DFT results

compound  system  theory  remark  result
InGaZnO4 in a low-density amorphous state at 4.75 g/cm³  Ga atom (neighbours O at 1.88, 1.92, 2.00 and 2.01 Å; H at 1.68 Å; nearest metal Zn at 2.77 Å; 1.68 Å from the defect) at interstitial H (charge -1; as H on metal; nearest metals Ga at 1.7 Å, Zn at 1.8 Å, Ga at 3.1 Å, In at 3.4 Å and In at 3.5 Å)  LAK on r²SCAN geometries  such values missed their lab check; a learned potential made the glass; usually not the lowest form at this charge  ⁷¹Ga NMR quadrupolar coupling parameter C_Q 15.8 MHz; EFG asymmetry parameter η 0.22
amorphous-phase Ga2O3  Ga atom (bonded to 4 O; 2.57 Å from the defect) at interstitial H (charge -1; as a hydroxyl; nearest metals Ga at 2.5 Å, Ga at 2.6 Å, Ga at 2.6 Å, Ga at 2.7 Å and Ga at 3.0 Å)  LAK on r²SCAN geometries  such values missed their lab check; a learned potential made the glass; metals trap two of the electrons, and in HSE06 such forms are almost never as stable as charge +1  ⁷¹Ga NMR quadrupolar coupling parameter C_Q 16.9 MHz